First-principles data

Formula  Space group  Method  Net moment [μB/atom]
Rh$_{5}$W  P$\bar{6}$2m, #189  r2SCAN  0.00
In$_{5}$As$_{3}$S$_{3}$  Pmm2, #25  r2SCAN  0.00
GaZn$_{2}$AgTe$_{4}$  I$\bar{4}$2m, #121  HSE06+D3  0.00
Hf$_{2}$Ba$_{3}$O$_{7}$  I4/mmm, #139  r²SCAN+rVV10  0.00
trirutile NiSb$_{2}$O$_{6}$  -  r2SCAN  0.00
KRhAs  P4/nmm  rev-vdW-DF2  0.00
Co$_{9}$Si$_{4}$B$_{2}$  I$\bar{4}$2m, #121  r2SCAN  0.42
Sc2HfN3  P-3m1  r2SCAN  0.00
Mn$_{3}$AsH  P4/mmm, #123  r2SCAN  0.59
InAsO$_{4}$  P2$_{1}$/c, #14  r2SCAN  0.00
ZrHf$_{2}$O  Cc, #9  LDA  0.00
HgCuSeI  Pbam, #55  r²SCAN+rVV10  0.00
orthorhombic Ag$_{2}$SO$_{4}$  Fddd, #70  r2SCAN  0.00
Ir$_{2}$Bi$_{5}$O$_{12}$  C2/m, #12  r2SCAN  0.00
Cd$_{5}$Rb$_{2}$As$_{4}$  Cmcm, #63  r²SCAN+rVV10  0.00
Na2MnGeO4  Pc  r2SCAN  0.00